In-Ga-O in the amorphous phase (In:Ga at. ratio 3:1), O atom (bonded to 4 In; 3.68 Å from the defect) at an O vacancy (charge +2; the missing O was bonded to 3 In; nearest metals In at 2.2 Å, In at 2.3 Å, In at 2.3 Å, In at 3.6 Å and In at 3.6 Å); DFT (r2SCAN) (remark: not checked against measurements; a learned potential made the glass; without the cell's charged background, about 0.2 eV higher per unit of positive charge; with the core hole its sign may differ); initial-state O 1s binding-energy shift (relative to its element's mean in the defect-free film): 0.37 eV; initial-state O 1s binding-energy shift (relative to the same atom without the defect): 0.27 eV